Simulation summary

r2SCAN+rVV10 gives a single Mg adatom at an A step (with a square microfacet) of Ag(111) a nearest-neighbour distance to Ag at the foot of the step of 2.73 Å, a Bader atomic charge at the step foot of 1.26 e and a Hirshfeld local magnetic moment magnitude at the bottom of the step of 0.00 Bohr magnetons.